{"formula": "SrMnBi2", "sg": "P4/nmm", "xc": "DFT (PBEsol)", "net spin moment [μB/atom]": 0.00}